DFT results

Task: estimate the harmonic transition-state theory on optB88-vdW//rev-vdW-DF2 result for the elementary step HCHO* → HCO* + H* on PF3-covered Rh(111) with 3.0 preadsorbed PF3 per nm² (periodic surface cell of 1.01 square nanometres) (remark: the same calculation in rev-vdW-DF2 missed its lab check on clean surfaces' barriers; any barrier to entering the layer is left out).
Answer: log10 γ (reaction probability per gas-phase collision with the surface, no blocking by the layer, 300 °C) 0.0

Q: What does harmonic transition-state theory on RPBE//rev-vdW-DF2 give for the reaction Al(CH3)2Cl* → Al(CH3)2* + Cl* on Al-terminated γ-TiAl(110) precovered with 17.5 Al per nm² (periodic surface cell of 1.37 square nanometres) (remark: may be too fast, as any rise to the separated fragments isn't counted)?
A: The log10 of the reactive sticking coefficient at 300 °C is -2.8.

Task: estimate the harmonic transition-state theory on optB88-vdW//rev-vdW-DF2 result for H2O* → OH* + H*, Ru(10-15), 2.4 Me-amd nm⁻² precoverage (1.69 nm² cell, Me-amd: N,N'-dimethylacetamidinate) (remark: the same calculation in rev-vdW-DF2 missed its lab check on clean surfaces' barriers; any barrier to entering the layer is left out).
Answer: log10 γ (reaction probability per gas-phase collision with the surface, no blocking by the layer, 300 °C) -2.2

Task: estimate the harmonic transition-state theory on optB88-vdW//rev-vdW-DF2 result for the surface reaction Co(CH2CHCH2)(CO)3(ads) → Co(CH2CHCH)(CO)3(ads) + H(ads) on Co/Si-terminated CoSi(100) initially covered with N(CH3)2 at 2.6 per nm² (periodic surface cell of 1.56 square nanometres) (remark: the same calculation in rev-vdW-DF2 missed its lab check on clean surfaces' barriers; may be too fast, as any rise to the separated fragments isn't counted).
Answer: log10 γ (reaction probability per gas-phase collision with the surface, no blocking by the layer, 300 °C) 0.0

Task: estimate the harmonic transition-state theory on optB88-vdW//rev-vdW-DF2 result for the reaction ScCp2Cl* → ScCp2* + Cl* on Al/Sc-terminated Al3Sc(111) precovered with 6.9 Cl per nm² (periodic surface cell of 2.03 square nanometres) (remark: the same calculation in rev-vdW-DF2 missed its lab check on clean surfaces' barriers; the barrier may be too high, as the path starts above the reactants' lowest state; any barrier to entering the layer is left out; may be too fast, as any rise to the separated fragments isn't counted).
Answer: log10 γ (reaction probability per gas-phase collision with the surface, no blocking by the layer, 300 °C) -2.9

Task: estimate the harmonic transition-state theory on r2SCAN+rVV10//rev-vdW-DF2 result for the reaction WO2Cl2* → WOCl2* + O* on Si-terminated tetragonal WSi2(112) precovered with 12.1 O per nm² (1.24 nm² cell) (remark: the same calculation in rev-vdW-DF2 missed its lab check on clean surfaces' barriers; the barrier may be far too high, as the path may not begin at the reactant's lowest pose; the surface itself rearranges; the layer rearranges into a higher form than its reference, and a lower one may exist; may include a further rebuilding of the surface; only an estimate, as no saddle converged; may be too fast, as any rise to the separated fragments isn't counted).
Answer: log10 γ (reaction probability per gas-phase collision with the surface, no blocking by the layer, 300 °C) 0.0

Task: estimate the harmonic transition-state theory on optB88-vdW//rev-vdW-DF2 result for the reaction Ir(MeCp)(cod)* → Ir(cyclo[CCH2CH2CHCHCH2CH2CH])(MeCp)* + H* on Ir(211) precovered with 1.1 (MeCp) per nm² (1.82 nm² cell, cod: 1,5-cyclooctadiene) (remark: the same calculation in rev-vdW-DF2 missed its lab check on clean surfaces' barriers; may be too fast, as any rise to the separated fragments isn't counted).
Answer: log10 γ (reaction probability per gas-phase collision with the surface, no blocking by the layer, 300 °C) 0.0

Q: What does harmonic transition-state theory on optB88-vdW//rev-vdW-DF2 give for the reaction Ni(CH2CHCH2)(Cp)* → Ni(cyclo[CCHCHCHCH])(CH2CHCH2)* + H* on Ni/Si-terminated NiSi(111) precovered with 7.8 Ni per nm² (1.16 nm² cell) (remark: the same calculation in rev-vdW-DF2 missed its lab check on clean surfaces' barriers; may be too fast, as any rise to the separated fragments isn't counted)?
A: The log10 of the reactive sticking coefficient at 300 °C is 0.0.

Q: What does harmonic transition-state theory on rev-vdW-DF2 give for SiI3OCH3(a) → SiI2OCH3(a) + I(a) on Si-terminated NbSi2(10-12) predosed to a coverage of 11.7 O atoms/nm² (periodic surface cell of 1.53 square nanometres) (remark: this method missed its lab check on clean surfaces' barriers; the layer has a lower arrangement that the search missed; the surface itself rearranges; the layer rearranges into a higher form than its reference, and a lower one may exist; may include a further rebuilding of the surface; any barrier to entering the layer is left out)?
A: The log10 γ (reaction probability per gas-phase collision with the surface, no blocking by the layer, 300 °C) is -5.2.

Task: estimate the harmonic transition-state theory on optB88-vdW//rev-vdW-DF2 result for the elementary step Mo(PF3)6* + * → Mo(PF3)5* + PF3* on Si-terminated Mo3Si(110) (remark: the same calculation in rev-vdW-DF2 missed its lab check on barriers).
Answer: log10 of the reactive sticking coefficient at 300 °C -9.4

Q: What does harmonic transition-state theory on rev-vdW-DF2 give for the surface reaction AlH(CH3)2(ads) → Al(CH3)2(ads) + H(ads) on Al/Ni-terminated NiAl(110) initially covered with CH3 at 7.5 per nm² (periodic surface cell of 0.94 square nanometres) (remark: this method missed its lab check on clean surfaces' barriers; the layer has a lower arrangement that the search missed; counts from the reactant's rearranged layer; the top may be too high, as its layer is in a higher form than the reactant's)?
A: The log10 γ (reaction probability per gas-phase collision with the surface, no blocking by the layer, 300 °C) is -0.2.

Q: What does harmonic transition-state theory on optB88-vdW//rev-vdW-DF2 give for the reaction chd* → cyclo[CH2CHCHCHCHCH]* + H* on Mo(110) precovered with 2.9 (CH3)3CN per nm² (1.75 nm² cell, chd: 1,3-cyclohexadiene) (remark: the same calculation in rev-vdW-DF2 missed its lab check on clean surfaces' barriers; any barrier to entering the layer is left out; may be too fast, as any rise to the separated fragments isn't counted)?
A: The log10 γ (reaction probability per gas-phase collision with the surface, no blocking by the layer, 300 °C) is 0.0.

Task: estimate the harmonic transition-state theory on RPBE//rev-vdW-DF2 result for the reaction Pt(CH3)2(CO)2* → Pt(CH3)2(CO)* + CO* on Si-terminated PtSi(011) (axes b < a < c) precovered with 2.5 H per nm² (periodic surface cell of 1.58 square nanometres) (remark: only an estimate, as no saddle converged; may be too fast, as any rise to the separated fragments isn't counted).
Answer: log10 γ (reaction probability per gas-phase collision with the surface, no blocking by the layer, 300 °C) -8.2

Task: estimate the harmonic transition-state theory on rev-vdW-DF2 result for SiH2I2(a) → SiHI2(a) + H(a) on Si-terminated TaSi2(10-12) predosed to a coverage of 15.7 F atoms/nm² (periodic surface cell of 1.53 square nanometres) (remark: this method missed its lab check on clean surfaces' barriers; the layer has a lower arrangement that the search missed; the surface itself rearranges; the layer rearranges into a lower form than its reference; the search may have missed a lower arrangement of the layer; may include a further rebuilding of the surface).
Answer: log10 γ (reaction probability per gas-phase collision with the surface, no blocking by the layer, 300 °C) -10.8

Q: What does harmonic transition-state theory on optB88-vdW//rev-vdW-DF2 give for TiCl4(a) → TiCl3(a) + Cl(a) on Al-terminated Al3Ti(110) predosed to a coverage of 17.1 H atoms/nm² (periodic surface cell of 1.4 square nanometres) (remark: the same calculation in rev-vdW-DF2 missed its lab check on clean surfaces' barriers; the search may have missed a lower arrangement of the layer; may be too fast, as any rise to the separated fragments isn't counted)?
A: The log10 γ (reaction probability per gas-phase collision with the surface, no blocking by the layer, 300 °C) is 0.0.

Q: What does harmonic transition-state theory on optB88-vdW//rev-vdW-DF2 give for the decomposition of Si2H6* to SiH3SiH2* + H* over silicon-terminated tetragonal MoSi2(112) with preadsorbed chlorine (4.8 atoms/nm²) (periodic surface cell of 1.24 square nanometres) (remark: the same calculation in rev-vdW-DF2 missed its lab check on clean surfaces' barriers; the surface itself rearranges; the layer rearranges into a higher form than its reference, and a lower one may exist; any barrier to entering the layer is left out; only an estimate, as no saddle converged)?
A: The log10 γ (reaction probability per gas-phase collision with the surface, no blocking by the layer, 300 °C) is -4.7.

Q: What does harmonic transition-state theory on RPBE//rev-vdW-DF2 give for the reaction SiH2Cl2* → SiH2Cl* + Cl* on Si-terminated CoSi2(111) precovered with 2.7 Me-amd per nm² (1.49 nm² cell, Me-amd: N,N'-dimethylacetamidinate) (remark: the layer has a lower arrangement that the search missed; the barrier may be too low, as DFT didn't follow the whole path; any barrier to entering the layer is left out)?
A: The log10 γ (reaction probability per gas-phase collision with the surface, no blocking by the layer, 300 °C) is -11.4.

Q: What does harmonic transition-state theory on optB88-vdW//rev-vdW-DF2 give for the reaction Si3H8* → SiH3SiHSiH3* + H* on Si-terminated IrSi(011) (axes b < a < c) precovered with 2.5 CH2CHCH2 per nm² (periodic surface cell of 1.57 square nanometres) (remark: the same calculation in rev-vdW-DF2 missed its lab check on clean surfaces' barriers; the layer rearranges into a higher form than its reference, and a lower one may exist)?
A: The log10 γ (reaction probability per gas-phase collision with the surface, no blocking by the layer, 300 °C) is -8.9.

Task: estimate the harmonic transition-state theory on RPBE//rev-vdW-DF2 result for the reaction AlH3(N(CH3)3)* → AlH3* + N(CH3)3* on Al/Ir-terminated IrAl(110) precovered with 3.9 Al per nm² (periodic surface cell of 1.02 square nanometres) (remark: the barrier may be far too high, as the path may not begin at the reactant's lowest pose; only an estimate, as no saddle converged; may be too fast, as any rise to the separated fragments isn't counted).
Answer: log10 of the reactive sticking coefficient at 300 °C 0.0